paramontroseite vanadium(IV) oxide, +2.4% biaxial strain in (010), no Poisson relaxation | DFT-PBEsol | magnetic moment: 0.3 μB per atom
Ta4C2SiGe [P-6m2, #187] | PET-OMat-S (machine-learned potential) | lowest optical phonon at the zone centre (negative if imaginary): 68.73 cm⁻¹
Cd3STe2 [Imm2, #44], -3% (001) biaxial strain | DFT-PBEsol (remark: without LO-TO splitting) | highest zone-center phonon: 268 cm⁻¹
Sc2GaAlN4 [P4/mmm, #123] | optB88-vdW | volume: 10 Å³ per atom
Mg2SiGeBi4 [I-4, #82] | DFT-PBEsol | volume: 33 Å³ per atom
Cu5NiSn2 [I4/mmm, #139] | DFT-r2SCAN | density: 9.294 g/cm³ | mean distance to the nearest neighbour: 2.662 Å | lattice constant a: 5.323 Å | lattice constant c: 7.740 Å | mean distance from Ni to its 12 nearest neighbours: 2.687 Å | mean distance from Cu to its 12 nearest neighbours: 2.687 Å
TaW [P4/nmm] | MS1 | density of states within about 0.2 eV of the Fermi level: 0.588 states/eV per atom | mean Fermi velocity: 7.395 10⁵ m/s
ScTaAg [P4/nmm, #129] | TM | formation energy: -0.1 eV per atom